Simulation summary

Pb3P2As4Br4 [P3m1] (on the lattice of Pb3P2As4I4) was studied in rev-vdW-DF2 (remark: doubtful), where its average DOS within approximately ±0.4 eV of the Fermi level equals 0.481 states/eV per atom.

Within HSEsol, ordered Rb0.5Na0.5PbCl3 [P4/mmm] is found to have a calculated band gap of 2.23 eV.

ZrPtAs2Cl2 [P2/m] (at 4.5 GPa) was studied in r2SCAN+D3(BJ), where its volume equals 20.1 Å³/atom.

ordered SnS1.25Se0.5Te0.25 [Cm] was studied in PET-MAD-S 1.6 (machine-learned potential), where its compression modulus equals 43 GPa.

Within r2SCAN meta-GGA, BaPbSn2O6 [Amm2] (+0.5% biaxial strain in the (001) plane) (remark: without LO-TO splitting) is found to have a highest Γ-point phonon frequency of 685 cm-1.

Within HSE06 hybrid DFT, YAl2N3 [Immm] is found to have a calculated Eg^dir of 3.247 eV.

Within DFT (PBEsol), Sr2CaHf3O9 [P4/mmm] is found to have a volume of 13.7 Å³/atom.

Within DFT-LDA, NbSiC2 [P3m1] (P3m1 order with 38% unlike pairs) (remark: doubtful: it includes the strain energy of another functional's geometry) is found to have a heat of formation of 0.09 eV per atom.

TiGeSi [F222] (+1% biaxial strain in the (001) plane) was studied in DFT (PBEsol), where its calculated band gap equals 0.00 eV.

Within DFT (PBE), ordered NbAs0.5P0.5 [Imm2] is found to have a first-shell P bond distance (max.) of 2.572 angstrom.

Within RPBE, Sr2TiRuO6 [P4/mmm] (remark: doubtful) is found to have an electron spin polarization in an energy window around EF of 14.60 % and a largest on-site spin moment of 0.240 μB.

Within r2SCAN meta-GGA, Ta2NbC3 [P-6m2] is found to have a heat of formation of -0.58 eV per atom.

InGaAl2O6 [R3] was studied in DFT (PBEsol), where its lattice parameter a equals 5.021 angstrom, its c lattice constant equals 13.34 angstrom, its mass per unit volume equals 5.720 g/cm^3, its mean nearest-neighbour distance equals 1.911 angstrom, its shortest Al–neighbor distance in the first coordination shell equals 1.874 angstrom and its first-shell Al bond distance (max.) equals 1.987 angstrom.

Mn3Ag2GaO8 [P2/c] was studied in PBE+U, where its volume equals 12.0 Å³/atom.

Within SevenNet-l3i5 (machine-learned potential), CoCuSi2As2 [R3m] is found to have a heat of formation of -0.16 eV per atom.

ordered Mg0.25Cd0.25Zn0.5O [P3m1] (+1.5% uniaxial strain along [11-20]) was studied in DFT (PBEsol), where its mean transverse normal strain equals -0.549 %.

Within PBE+D3(BJ), Mg3Ag2Te4 [P-43m] is found to have a hole effective mass mh* harmonically averaged over directions of 0.240 mₑ, a G_VRH of 8.55 GPa, a VRH Young's modulus of 24.00 GPa, an elastic constant C11 of 51.91 GPa and an elastic constant C12 of 36.75 GPa.

Within DFT-LDA, AlBN2 [P3m1] is found to have a volume of 8.0 Å³/atom.

Within PET-OMat-S (machine-learned potential), cubic PbZrO3 [Pm-3m] is found to have a lowest zone-center optical phonon frequency (negative if imaginary) of -128.4 cm-1.

Within rev-vdW-DF2, WReS4 [P-6m2] is found to have an average DOS within approximately ±0.2 eV of the Fermi level of 0.575 states/eV per atom, an electron spin polarization in an energy window around EF of 12.03 % and a largest on-site spin moment of 0.312 μB.

YAlN2 [R-3m] (on the lattice of ScAlN2) was studied in PET-OMat-S (machine-learned potential), where its lowest zone-center optical phonon frequency (negative if imaginary) equals 219.5 cm-1.

Within DFT-LDA, MgHgS2 [R3m] (+1.5% biaxial strain in the (0001) plane) is found to have an energy relative to the unstrained structure of 3.203 meV per atom and an average in-plane stress (σxx + σyy)/2 (tensile > 0) of 1.573 GPa.

Li3LaBi2 [P-3m1] was studied in r2SCAN0, where its calculated band gap equals 1.06 eV.

Within GFN1-xTB (tight binding), wurtzite aluminium arsenide [P63mc] (on the lattice of GaAs) is found to have an elastic constant C44 of 20.78 GPa, a polycrystalline Poisson's ratio ν (Hill average) of 0.192, a longitudinal sound speed in the polycrystalline material of 4.365 km s⁻¹, a shear sound speed (polycrystalline) of 2.694 km s⁻¹ and a θD from the mean sound velocity of 306.4 K. Experimentally, unstrained AlAs (F-43m) has a Poisson's ratio of 0.27, a longitudinal speed of sound of 5.7 km/s (approximate, derived from GaAs/AlAs superlattice line frequencies with elastic model, along growth axis, Raman folded acoustic phonons) and a Debye temperature of 416 K (single crystal).